| Compound | Space group | Theory | Width of the clear window above the lowest plasmon [eV] | Width of the hyperbolic range of photon energy [eV] | Chroma C* | Lightness L* | Redness a* | Yellowness b* |
|---|---|---|---|---|---|---|---|---|
| Rb5Ge2H4 | P-1 | DFT-r2SCAN | 1.92 | 0.17 | 3 | 28 | -2 | -1 |